Q: What does DFT (r2SCAN) give for Chevrel phase InMo6S8?
A: The enthalpy of formation is -0.77 eV per atom.

Q: What does DFT (r2SCAN) give for Bi3NbO7 (P-1, triclinic)?
A: The enthalpy of formation is -1.85 eV per atom.

Q: What does r2SCAN+rVV10 give for Ag2HgSiSe4 (I-42m)?
A: The enthalpy of formation is -0.29 eV per atom.

In the lab, SrCN2 (phase not stated) shows a formation enthalpy of -0.786 eV/atom (298 K).
Task: estimate the DFT (r2SCAN) result for α-SrCN2 (Pnma).
Answer: enthalpy of formation -0.98 eV per atom

Task: estimate the r2SCAN+U result for MnGeO4 (Cmmm).
Answer: enthalpy of formation -1.88 eV per atom

Q: What does DFT (r2SCAN) give for KNaSmTaO5 (P4/nmm, tetragonal)?
A: The enthalpy of formation is -2.99 eV per atom.

Task: estimate the DFT (r2SCAN) result for UPdAs2 (P4/nmm).
Answer: enthalpy of formation -0.81 eV per atom

Q: What does DFT (r2SCAN) give for YCuW2O8 (P2/c, monoclinic)?
A: The enthalpy of formation is -2.46 eV per atom.